formula & symmetry & theory & remark & energy of mixing from RuCoNi2Si8 and RuCoPd2Si8 in the R-3m structure [meV/atom] \\
\hline
PdNiCoRuSi$_8$ & R3m & PBEsol & doubtful: it includes the strain energy of another functional's geometry & 3.714 \\